Simulation summary

With r2SCAN, we obtain for a Zn atom (bonded to 4 O; 2.76 Å from the defect) at an O vacancy (charge +2; the missing O was bonded to 3 In and 1 Zn; nearest metals In at 2.4 Å, In at 2.6 Å, Zn at 2.8 Å, In at 3.2 Å and Zn at 3.3 Å) in low-density a-InGaZnO4 (ρ = 5.24 g/cm³) (remark: not checked against measurements; a learned potential made the glass; includes a lasting rearrangement of the glass; without the cell's charged background, about 0.2 eV higher per unit of positive charge; with the core hole its sign may differ) an initial-state zinc 1s core-electron binding energy minus its mean value in the film without defects of 0.00 eV and an initial-state ΔBE(Zn 1s) vs. the same atom without the defect of 0.15 eV.